monoclinic Na2UMoO6 (space group P21/c, monoclinic) was studied in r²SCAN+U, where its hole effective mass along the b axis equals 0.73 m_0, its mh* (2° from a) equals 0.88 m_0 and its hole mass 2° off the ab-plane normal equals 34 m_0.